Computed values

Task: estimate the PBEsol on HSE06 geometries result for Te on O's site in bixbyite In2O3 (Ia-3) (charge +1, spin 1/2, about C1 symmetry, nucleus: In with 6 O at 2.12 to 2.25 Å, 4.24 Å from the atom with the most spin) (remark: this charge is never the stable one).
Answer: quadrupole coupling eQVzz/h of ¹¹⁵In 147 MHz and net spin on the atom (in its Voronoi cell) 0.010 electrons